First-principles data

ScHf₄N₄ (I4/m) by HSE06 => mean density of states in a window of roughly ±0.2 eV centred on EF 0.274 states/eV per atom
BaSnSb2O8 (P-3m1) by GGA-PBEsol => me* 0.34 mₑ
TiCr3N4 (Pm-3m) by MACE-MPA-0 (machine-learned potential) (remark: not the ground state) => bulk modulus K 215 GPa
LiCdPTe₄ (I4̄), -0.8% uniaxial deformation along [110] by PET-OMat-S (machine-learned potential) (remark: without LO-TO splitting) => top zone-centre optical mode 340 1/cm